crystal & space group & functional & remark & energy relative to the composition-weighted average of CaMgSn and CaMgGe in their P4/nmm forms [meV per atom] \\
\hline
Ca$_{2}$Mg$_{2}$SnGe & #74 & SCAN+rVV10 & doubtful: it includes the strain energy of another functional's geometry & 13.95 \\